Q: What does WC give for InAu2Sb (Pm) (-1.5% [010] uniaxial strain)?
A: The density of states within about 0.2 eV of the Fermi level is 0.402 states/eV per atom and the mean Fermi velocity is 8.941 10⁵ m/s.

Task: estimate the PET-MAD-S 1.6 (machine-learned potential) result for Ga3Al3N5As (P3m1) (remark: without LO-TO splitting).
Answer: top optical phonon 781 cm-1

Q: What does PBEsol give for RbKPtF6 (P312)?
A: The shear modulus (Hill average) is 6.85 GPa, the Young's modulus (Hill average) is 18.13 GPa, the elastic constant C11 is 34.46 GPa, the elastic constant C12 is 21.40 GPa and the elastic constant C13 is 11.50 GPa.

Task: estimate the HSE06 result for AgInSeTe (I2_12_12_1).
Answer: volume 31.2 Å³/atom